Calculated properties

Formula  Case  Theory  Remark  Result
low quartz (silicon(IV) oxide)  Pd on the Si site, overall spin moment 1 μB when the defect charge is -1, 0 μB when it is -2, metastable arrangement when it is -1  r2SCAN + one-dimensional multiphonon theory with HSE06 coupling  a lower state was found; other routes probably dominate; the repulsion is overstated; such values missed their lab check badly, and real capture can be far faster  electron trapping cross-section at room temperature, direct multiphonon mechanism, trap charge -1 before capture 1.2e-23 cm²
low-density amorphous InGaZnO4 (5.24 g/cm³)  O atom (bonded to 2 In and 1 Ga; to 3 In and 1 Ga without the defect; 3.05 Å from the defect) at an O vacancy (charge 0; the missing O was bonded to 1 In, 2 Ga and 1 Zn; nearest metals Zn at 1.7 Å, Ga at 1.8 Å, Ga at 1.9 Å, In at 2.5 Å and Zn at 3.7 Å)  LAK on r2SCAN geometries  such values missed their lab check; a learned potential made the glass; the sign means little, as η is near 1  ¹⁷O C_Q 4.07 MHz